DFT results

HfTaTi2N4 [Cmmm] by PET-OMAD-S (machine-learned potential) → frequency of the lowest Γ-point optical mode (negative values denote imaginary frequencies) -101.2 cm-1